First-principles data

* W4GeSi7 (Amm2), at 4 GPa: PBEsol calculated band-gap energy 0.00 eV